r2SCAN on HSE06 geometries gives In on P's site in zinc-blende InP (F-43m) (charge +3, spin 1/2, about Cs symmetry) (remark: this charge is never the stable one) a summed spin population Σρ(In) of 0.61 electrons and a summed spin population Σρ(P) of 0.39 electrons.